## Sn2Ge2RuP4 in P1
hybrid DFT (HSE06) results
Γ-point frequency of the computational cell's topmost phonon branch: 399.9 cm^-1
enthalpy of mixing ΔH_mix from the P1 end members Ge4RuP4 and Sn4RuP4: 37.96 meV per atom

## LaAsO4 in I4_1/amd
DFT-PBEsol results
Γ-point frequency of the computational cell's topmost phonon branch: 830.9 cm^-1

## MnNiAl2 in Cmmm
DFT (r2SCAN) results
remark: doubtful
Γ-point frequency of the computational cell's topmost phonon branch: 348.8 cm^-1

## KAlTe2 in I4/mcm
DFT (LDA) results
Γ-point frequency of the computational cell's topmost phonon branch: 340.7 cm^-1

## NaLaS2 in R-3m
DFT-PBEsol results
Γ-point frequency of the computational cell's topmost phonon branch: 259.2 cm^-1

## ordered Al1.25Ga0.75O3 in P1
DFT-PBEsol results
remark: doubtful: the cell isn't fully relaxed
Γ-point frequency of the computational cell's topmost phonon branch: 757.1 cm^-1
enthalpy of mixing ΔH_mix from the Pbcn end members Ga2O3 and Al2O3: 1.558 meV per atom

## KRb2ScCl6 in R-3
hybrid DFT (HSE06) results
Γ-point frequency of the computational cell's topmost phonon branch: 286.4 cm^-1
enthalpy of mixing ΔH_mix from the R-3 end members K3ScCl6 and Rb3ScCl6: -8.336 meV per atom

## Cs2K2ZnBi2 in R-3m
hybrid DFT (HSE06) results
Γ-point frequency of the computational cell's topmost phonon branch: 243.7 cm^-1

## ordered Ba0.5Sr0.5TiO3 in Fm-3m
rigid-ion Morse (force field) results
Γ-point frequency of the computational cell's topmost phonon branch: 812.2 cm^-1

## HfFePt2 in P4/mmm
MACE-MPA-0 (machine-learned potential) results
Γ-point frequency of the computational cell's topmost phonon branch: 203.4 cm^-1

## H2Pb2SOI2 in Cm
rVV10 results
Γ-point frequency of the computational cell's topmost phonon branch: 3558 cm^-1

## ZrNbGe in P4/nmm
MACE-MPA-0 (machine-learned potential) results
Γ-point frequency of the computational cell's topmost phonon branch: 262.6 cm^-1

## ordered Mg0.5Cd0.5S in I-42d
hybrid DFT (HSE06) results
Γ-point frequency of the computational cell's topmost phonon branch: 345.8 cm^-1

## ordered Mg0.5Hg0.5Se in P-4m2
PET-MAD-S 1.6 (machine-learned potential) results
Γ-point frequency of the computational cell's topmost phonon branch: 280.4 cm^-1

## PbCu2O3 in P2/m
DFT (r2SCAN) results
Γ-point frequency of the computational cell's topmost phonon branch: 579.0 cm^-1

## VFe in C2/c
MACE-MPA-0 (machine-learned potential) results
Γ-point frequency of the computational cell's topmost phonon branch: 241.3 cm^-1

## SrSn4S5 in Immm
PET-OMAD-S (machine-learned potential) results
Γ-point frequency of the computational cell's topmost phonon branch: 244.8 cm^-1

## CaSn3Se4 in Pm-3m
DFT-PBEsol results
Γ-point frequency of the computational cell's topmost phonon branch: 179.7 cm^-1

## ordered Ga0.75Al0.25Sb in Pm
DFT (r2SCAN) results
Γ-point frequency of the computational cell's topmost phonon branch: 318.0 cm^-1

## ordered Zn0.75Cd0.25Se in Amm2
DFT (r2SCAN) results
Γ-point frequency of the computational cell's topmost phonon branch: 224.2 cm^-1
enthalpy of mixing ΔH_mix from the P42/mnm end members CdSe and ZnSe: 15.47 meV per atom

## Co2NiZnN in P4/mmm
PET-OMat-S (machine-learned potential) results
Γ-point frequency of the computational cell's topmost phonon branch: 684.0 cm^-1

## CrGaNbVO8 in Cm
DFT (r2SCAN) results
Γ-point frequency of the computational cell's topmost phonon branch: 928.2 cm^-1
largest local spin magnetic moment μ_spin: 2.489 μ_B
enthalpy of mixing ΔH_mix from the C2/m end members CrGaV2O8 and CrGaNb2O8: 9.367 meV per atom

## LuTiNO2 in I2_12_12_1
DFT-PBEsol results
Γ-point frequency of the computational cell's topmost phonon branch: 868.6 cm^-1

## lithium niobate-type ZnGeO3
BEEF-vdW results
Γ-point frequency of the computational cell's topmost phonon branch: 674.6 cm^-1

## Mg4Ga2AsPN8 in Pm
DFT (r2SCAN) results
Γ-point frequency of the computational cell's topmost phonon branch: 904.8 cm^-1
enthalpy of mixing ΔH_mix from the Pmn21 end members Mg2GaPN4 and Mg2GaAsN4: 4.605 meV per atom

## Cs2AlVTe4 in C2
DFT (r2SCAN) results
Γ-point frequency of the computational cell's topmost phonon branch: 325.2 cm^-1
largest local spin magnetic moment μ_spin: 2.036 μ_B
enthalpy of mixing ΔH_mix from the C2/c end members CsVTe2 and CsAlTe2: 1.664 meV per atom

## Rb3AuC4N4 in R3c
DFT-PBEsol results
Γ-point frequency of the computational cell's topmost phonon branch: 2098 cm^-1

## FrZnI3 in P6_3/mmc
hybrid DFT (HSE06) results
Γ-point frequency of the computational cell's topmost phonon branch: 149.4 cm^-1

## Mg2Ga2PN in Imma
PET-OMAD-S (machine-learned potential) results
Γ-point frequency of the computational cell's topmost phonon branch: 682.6 cm^-1

## CsLuScF7 in Amm2
DFT (r2SCAN) results
Γ-point frequency of the computational cell's topmost phonon branch: 516.7 cm^-1
enthalpy of mixing ΔH_mix from the Cmmm end members CsSc2F7 and CsLu2F7: 6.910 meV per atom

## Ba2SeSI2 in C2
DFT (r2SCAN) results
Γ-point frequency of the computational cell's topmost phonon branch: 384.4 cm^-1
enthalpy of mixing ΔH_mix from the C2/m end members BaSI and BaSeI: 8.651 meV per atom

## MoN in I4/mmm, on the lattice of CrN
SevenNet-l3i5 (machine-learned potential) results
Γ-point frequency of the computational cell's topmost phonon branch: 686.4 cm^-1